r²SCAN predicts that orthorhombic ZrMnNi (space group Amm2) has a NN Ni–Ni separation of 2.43 Å, a NN Mn–Ni separation of 2.46 Å, a NN Zr–Ni separation of 2.90 Å and a NN Zr–Mn separation of 2.92 Å.
r2SCAN+rVV10 predicts that orthorhombic InAt (space group Cmcm) has a NN In–At separation of 3.30 Å.
r²SCAN gives rhombohedral Fr6PbF8 (space group R-3) an average net Bader charge per Fr atom of 0.90 e, an average net Bader charge per Pb atom of 1.53 e and an average net Bader charge per F atom of -0.87 e.
HSE06 predicts that rhombohedral SmOF (space group R-3m) (remark: 4f levels left out) has a calculated energy gap of 6.24 eV.
r2SCAN shifted to the HSE06 gap predicts that monoclinic Cs2Gd4Cu4S9 (space group C2/m) has a refractive index at 589 nm in a direction 15° from the a axis of 2.65, a refractive index n along [010] at λ = 589 nm of 2.72 and a refractive index at 589 nm at 33° to the c axis of 2.80.
r2SCAN+rVV10 predicts that KAgNpTe3 (space group Cmcm) has a NN Ag–Te separation of 2.76 Å, a NN Np–Te separation of 3.08 Å and a NN K–Te separation of 3.53 Å.
r²SCAN predicts that monoclinic TaRhSi (space group P21/m) has an optical dielectric constant (real part, 633 nm) of 11 and an imaginary part of the dielectric function at 633 nm of 29.
HSE06 predicts that Fe2Al9Si4O24 (space group C2/m) has a calculated direct gap Eg^dir of 0.67 eV.